Computed values

## Fm-3m PtSn2 (111)/R-3m Ca2AsI (0001) contact
r2SCAN+rVV10 with HSE06 band edges results
remark: this method failed a lab check: a barrier's change between two metals on one substrate
Schottky barrier Φn: 1.18 eV
Schottky barrier Φp: 0.926 eV